{"compound": "m-hafnium(IV) oxide", "system": "lithium interstitial paired with a titanium dopant on a hafnium site, charge 0, spin 1/2, about C1 symmetry, nucleus: Li with 5 O at 1.86 to 2.10 Å, 1 Ti at 2.31 Å and 1 Hf at 2.66 Å, part of the defect, 2.31 Å from the atom with the most spin", "method": "HSE06", "PAW-sphere p spin population of the atom [electrons]": 0.003}
{"compound": "wurtzite AlN", "space_group": "P63mc", "system": "B on Al's site next to Sc on Al's site, charge +1, spin 1/2, about Cs symmetry, nucleus: N with 3 Al at 1.89 to 1.93 Å, with the most spin", "method": "HSE06", "PAW-sphere p spin population of the atom [electrons]": 0.511}
{"compound": "α-Al2O3", "space_group": "R-3c", "system": "Ca on Al's site, charge +1, spin 1, about C1 symmetry, nucleus: O with 3 Al at 1.87 to 1.96 Å, 1 O at 2.13 Å and 1 Ca at 2.16 Å, 2.13 Å from the atom with the most spin", "method": "HSE06", "PAW-sphere p spin population of the atom [electrons]": 0.402}
{"compound": "HfZrO4 (hafnium zirconate)", "space_group": "No. 7", "system": "nitrogen dopant on an oxygen site paired with an aluminum dopant on a zirconium site, polar orthorhombic phase, Hf and Zr in alternate (001) planes, charge -1, spin 1/2, on the O site with 1 Hf and 2 Zr at a mean 2.11 Å, about C1 symmetry, nucleus: O with 1 Al at 2.01 Å, 1 Zr at 2.01 Å and 1 Hf at 2.12 Å, 2.64 Å from the atom with the most spin", "method": "HSE06", "PAW-sphere p spin population of the atom [electrons]": 0.018}
{"compound": "cubic diamond (carbon)", "system": "interstitial carbon paired with a beryllium substitutional, charge -1, spin 1/2, about C1 symmetry, nucleus: Be with 5 C at 1.59 to 1.82 Å, part of the defect, 1.59 Å from the atom with the most spin", "method": "HSE06", "remark": "this charge is never the stable one", "PAW-sphere p spin population of the atom [electrons]": 0.001}
{"compound": "cubic yttrium sesquioxide", "system": "zirconium dopant on an yttrium site paired with a germanium dopant on an yttrium site, charge +1, spin 1/2, on the Y site with 6 O at a mean 2.28 Å and the Y site with 6 O at a mean 2.28 Å, about C1 symmetry, nucleus: O with 1 Ge at 1.90 Å and 3 Y at 2.37 to 2.52 Å, 1.9 Å from the atom with the most spin", "method": "HSE06", "remark": "this charge is never the stable one", "PAW-sphere p spin population of the atom [electrons]": 0.097}
{"compound": "monoclinic gallium sesquioxide", "system": "magnesium dopant on a gallium site paired with a beryllium dopant on a gallium site, charge -1, spin 1/2, on the Ga site with 4 O at a mean 1.84 Å and the Ga site with 6 O at a mean 2.00 Å, about C1 symmetry, nucleus: O with 1 Be at 1.73 Å, 1 Ga at 1.91 Å and 1 Mg at 2.17 Å, with the most spin", "method": "HSE06", "PAW-sphere p spin population of the atom [electrons]": 0.676}
{"compound": "α-quartz germanium(IV) oxide", "space_group": "No. 152", "system": "aluminum dopant on a germanium site, charge +1, spin 1, about C2 symmetry, nucleus: O with 1 Al at 1.68 Å and 1 Ge at 1.72 Å, 2.72 Å from the atom with the most spin, mean of 2 alike", "method": "HSE06", "PAW-sphere p spin population of the atom [electrons]": 0.066}
{"compound": "monoclinic ZrO2", "space_group": "P21/c", "system": "Ca on Zr's site next to F on O's site, charge 0, spin 1/2, on the O site with 3 Zr at a mean 2.09 Å, about C1 symmetry, nucleus: O with 1 O at 2.13 Å and 4 Zr at 2.22 to 2.35 Å, 2.13 Å from the atom with the most spin", "method": "HSE06", "remark": "this charge is never the stable one", "PAW-sphere p spin population of the atom [electrons]": 0.307}
{"compound": "Si2N2O (disilicon dinitride oxide)", "space_group": "No. 36", "system": "oxygen-on-nitrogen antisite paired with a carbon dopant on a nitrogen site, charge +1, spin 1/2, about C1 symmetry, nucleus: O with 2 Si at 1.62 Å, 2.82 Å from the atom with the most spin", "method": "HSE06", "PAW-sphere p spin population of the atom [electrons]": 0.015}
{"compound": "α-gallium mononitride", "system": "germanium dopant on a gallium site paired with an iron dopant on a gallium site, charge +1, spin 5/2, about Cs symmetry, nucleus: N with 1 Ge at 1.88 Å, 2 Ga at 1.98 Å and 1 Fe at 2.01 Å, 2.01 Å from the atom with the most spin", "method": "HSE06", "PAW-sphere p spin population of the atom [electrons]": 0.079}
{"compound": "zircon-type hafnium(IV) silicate", "system": "hydrogen interstitial paired with a lanthanum dopant on a hafnium site, charge -1, spin 1/2, about C1 symmetry, nucleus: O with 1 Si at 1.61 Å, 1 Hf at 2.11 Å and 1 La at 2.34 Å, 2.0 Å from the atom with the most spin", "method": "HSE06", "remark": "this charge is never the stable one", "PAW-sphere p spin population of the atom [electrons]": 0.056}